Simulation summary

formula; space group; case; method; remark; largest on-site spin moment [μB]
SnMnNa2I6; R3; -; LDA; -; 4.180
NiCr2SnO6; R3; -; r²SCAN; -; 2.602
AlRuCl6; R-3m; uniaxial strain ∥ [0001]: +2%, transverse dimensions constant; HSE06; not the ground state; 0.875
AlMnO3; R-3; -; HSE06; not the ground state; 3.756
TaGdO4; P2/c; biaxially strained by +2% in the (001) plane; TASK; -; 6.751
ScCu2CrN; P4/mmm; -; rev-vdW-DF2; doubtful: a reported test of magnetic order or of stability may not show what is said of it; 0.993
BiNi2PO7; Cm; cell parameters taken from Ni2VPO7; PBEsol+U; -; 1.751
ZrCoF6; R-3; at 3 GPa; r²SCAN; -; 2.697